PBEsol predicts that alpha-GeTe ((0001) in-plane biaxial strain of -2%) has a lowest zone-center optical phonon frequency (negative if imaginary) of 98.72 cm^-1. PBEsol predicts that AuPd2Sn in P-6m2 (remark: doubtful: it relaxed to a cell whose proportions differ from the given one's by over 8%) has a lowest zone-center optical phonon frequency (negative if imaginary) of 69.24 cm^-1.